Simulation summary

| Crystal | System | Functional | Remark | Result |
|---|---|---|---|---|
| aqueous equilibrium [Ce(H2O)9]⁴⁺ + C10H12N2O8⁴⁻ ⇌ [Ce(C10H12N2O8)(H2O)2] + 7 H2O | ligand, in any protonation state: ethylenediaminetetraacetate | r2SCAN-D4/SMD//B3LYP-D4 with no outer waters | the same calculation in ωB97M-V/SMD missed its lab check; the method's mean absolute error on like measurements is 10.1 log units | log10 of the stability constant at 25 °C 73.8 |
| transition state of the gas-phase ligand exchange Rh(hfac)(CO)2 + AlH(CH3)2 → RhH(CO)2 + Al(hfac)(CH3)2 | singlet path, step 1 of 2; hfac: hexafluoroacetylacetonate | ωB97X-D3(BJ) | - | d(Al–O) for the bond formed by the reaction 2.62 Å; aluminum-oxygen bond order from Mayer analysis for the bond that the reaction forms 0.05 |